DFT results

Q: What does r2SCAN + SOC give for CrFeO3 (R-3, no. 148)?
A: The μ_orb of Fe (spins ∥ c) is 0.021 μB and the orbital magnetic moment of iron with spins along the a axis is 0.022 μB.